Formula, Case, Method, Remark, Result
OH-functionalized amorphous SiO2 (4.1 groups/nm²), "reaction O-H* + O-SnMe(NMe2)2* → (O)2SnMe(NMe2)* + HNMe2 (later ligand exchange; following O-H* + SnMe(NMe2)3 → O-SnMe(NMe2)2* + HNMe2; the grafted Sn is bonded to one O of the surface), 1.45 nm² surface cell", rev-vdW-DF2//r2SCAN+rVV10, not checked against measurements; one patch of a glass that a learned potential made, "reaction energy (to the separated products) 0.62 eV; reaction energy (to the separated products, at the best site found) 0.47 eV; reaction energy (to the adsorbed products, before desorption) -0.34 eV; desorption energy of the gaseous product 0.96 eV"
aqueous-phase deprotonation reaction [Y(C2H4NO2)(H2O)6]²⁺ → [Y(C2H4NO2)(OH)(H2O)5]⁺ + H⁺, "ligand, in any protonation state: glycinate", DLPNO-CCSD(T)/CBS//B3LYP-D4 plus ωB97M-V/SMD solvation with no outer waters and a literature proton hydration energy, the same calculation in ωB97M-V/SMD missed its lab check; the method's mean absolute error on like measurements is 4.4 log units, pKa at 25 °C 9.4